Computed values

O vacancy with added H and F near the interface of orthorhombic Hf0.5Zr0.5O2(100) on amorphous SiO2, in orthorhombic Hf0.5Zr0.5O2, 0.7 Å from interface 1; hybrid DFT (HSE06) (remark: one site in one model; a lower state of another sort isn't counted; not checked against measurements); passivation energy relative to free H and F atoms (positive for binding), charge state +2 unchanged 8.09 eV; binding energy (positive if bound) relative to a free H atom and a free F atom (Fermi level at the VBM of orthorhombic Hf0.5Zr0.5O2) 8.09 eV; binding energy (positive if bound) relative to a free H atom and a free F atom (Fermi level at mid-gap of orthorhombic Hf0.5Zr0.5O2) 8.09 eV